A W dopant on an Al site in Al3Nb (space group I4/mmm) (Al 2b site, D0_22 structure) was studied in RPBE (remark: not checked against measurements; it's magnetic in only some functionals), where its ΔE_f relative to the most stable W site (Al-rich limit set by E_f = 0 for a native defect) equals 3.71 eV, its ΔE_f relative to the most stable W site (Nb-rich limit set by E_f = 0 for a native defect) equals 0.00 eV and its formation energy relative to the most stable W site, at the midpoint of the chemical potential range equals 1.81 eV.